otherwise H-terminated Si(001)-(2×1), reaction Si3H8(g) → SiH(SiH3)2* + H* (dissociative adsorption) at the two atoms of one dimer (bare Si and bare Si), 2.36 nm² surface cell / transition-state theory on RPBE//r²SCAN+rVV10 (remark: r2SCAN+rVV10 missed its lab check on barriers) / log10 of the rate of crossing the barrier in s⁻¹ (from the gas at 1 Torr, per free site, 400 °C) -2.4 / log10 of the rate of crossing the barrier in s⁻¹ (from the gas at 1 Torr, per free site, 600 °C) -1.6 / log10 of the rate of crossing the barrier in s⁻¹ (from the gas at 1 Torr, per free site, 800 °C) -1.1 / log10 of the rate of crossing the barrier in s⁻¹ (from the gas at 1 Torr, per free site, 1000 °C) -0.7